crystal & case & functional & remark & EA [eV] \\
\hline
MoS$_2$ & 2D sheet, in-plane ε$_{xx}$ = ε$_{yy}$ = +3% & DFT-HSE06 & - & 4.5 \\
Sb2OS2 & sheet, +1.2% uniaxial strain in its plane, at right angles to a shortest lattice vector & LAK & - & 3.2 \\
Mg$_2$SnSe$_6$S & 2D sheet & DFT-HSE06 & doubtful & 4.3 \\
PbSe & sheet, -1% biaxial strain in its plane & DFT-PBEsol & - & 3.2 \\
Mo2S3Se & sheet, -1.2% biaxial strain in its plane & HSE06@PBE & doubtful & 3.8 \\
WSSe & 2D sheet, in-plane ε$_{xx}$ = ε$_{yy}$ = +1.5% & DFT-PBEsol & doubtful & 3.5 \\
In$_2$SbBr & 2D sheet & vdW-DF-C09 & doubtful & 3.0 \\
InS & sheet, +1% biaxial strain in its plane & rSCAN & - & 3.7 \\